Calculated properties

When tetragonal Y₂NiZn (P4/mmm, No. 123) (in the unit cell of Y₂AuZn) is calculated with HSE06, the computed energy band gap is 0.00 eV.
When tetragonal CoRh₂Pd (I4̄m2, No. 119) is calculated with SevenNet-l3i5 (machine-learned potential), the formation energy per atom is 0.14 eV atom⁻¹.